Computed values

surface reaction CH3CH2I(ads) → C2H5(ads) + I(ads) on Mo(110) precovered with 2.3 ethylcyclopentadienyl groups per nm², lateral cell area: 1.75 nm² | harmonic transition-state theory on optB88-vdW//rev-vdW-DF2 (remark: the same calculation in rev-vdW-DF2 missed its lab check on clean surfaces' barriers; the barrier may be too high, as the path starts above the reactants' lowest state; the barrier may be too low, as DFT didn't follow the whole path; any barrier to entering the layer is left out) | log10 of the reaction probability per collision from the gas (300 °C, if the layer doesn't block it) 0.0